{"compound": "La2NBr", "space_group": "R-3m", "system": "partner: Al(001)", "method": "r2SCAN", "work of adhesion Wad on Al(001) (r2SCAN) [J/m2]": 1.91}
{"compound": "Nb2PS", "space_group": "P-6m2", "system": "partner: Al(001)", "method": "r2SCAN", "work of adhesion Wad on Al(001) (r2SCAN) [J/m2]": 3.74, "wetting ratio Wad/2γ with Al(001) (r²SCAN)": 1.74}